Within DFT-r2SCAN, Fe2CoRh (Fm-3m) is found to have a mass per unit volume of 9.06 g/cc, an E_coh of 5.07 eV atom⁻¹ and a D(E_F) of 0.628 per eV per atom. Y3ScH4 (P-43m) was studied in DFT-r2SCAN, where its mass per unit volume equals 3.95 g/cc, its E_coh equals 3.68 eV atom⁻¹ and its D(E_F) equals 0.581 per eV per atom. Within r2SCAN+U, Sr5Mn3O12 (R-3) is found to have a mass per unit volume of 4.76 g/cc, an energy above the convex hull of competing phases of 108 meV/atom and a D(E_F) of 0.13 per eV per atom. As measured, AgHgSBr (orthorhombic) has a density of 6.59 g/cm³ (X-ray density). AgHgSBr (Pmc2_1) was studied in DFT-r2SCAN, where its mass per unit volume equals 6.36 g/cc, its energy above the convex hull of competing phases equals 7 meV/atom and its E_coh equals 2.28 eV atom⁻¹. double perovskite Cs2BiInBr6 (Fm-3m) was studied in r2SCAN+rVV10, where its mass per unit volume equals 4.47 g/cc, its energy above the convex hull of competing phases equals 75 meV/atom and its E_coh equals 2.90 eV atom⁻¹. Within rev-vdW-DF2, LiAuCl2 (P4_2/mcm) is found to have a mass per unit volume of 4.43 g/cc. La2Hf2N7 (C2/m) was studied in DFT-r2SCAN, where its mass per unit volume equals 7.06 g/cc and its E_coh equals 6.01 eV atom⁻¹. Within DFT-r2SCAN, Cs2CuBeF6 (P2_1/m) is found to have a mass per unit volume of 3.58 g/cc, an energy above the convex hull of competing phases of 76 meV/atom and an E_coh of 4.23 eV atom⁻¹. Within DFT-PBE, UNCl (P4/nmm) is found to have a mass per unit volume of 7.69 g/cc, an energy above the convex hull of competing phases of -66 meV/atom, an E_coh of 5.93 eV atom⁻¹ and a D(E_F) of 1.06 per eV per atom. Gd4CN2Se (P2_1/m) was studied in DFT-r2SCAN, where its mass per unit volume equals 8.63 g/cc, its E_coh equals 5.97 eV atom⁻¹ and its D(E_F) equals 0.067 per eV per atom. TlAuS3 (C2/c) was studied in r2SCAN+rVV10, where its mass per unit volume equals 6.69 g/cc, its energy above the convex hull of competing phases equals 47 meV/atom and its E_coh equals 3.22 eV atom⁻¹. Within DFT-r2SCAN, TiCoGeH (P4/nmm) is found to have a mass per unit volume of 7.00 g/cc, an energy above the convex hull of competing phases of 90 meV/atom, an E_coh of 4.27 eV atom⁻¹ and a D(E_F) of 0.49 per eV per atom.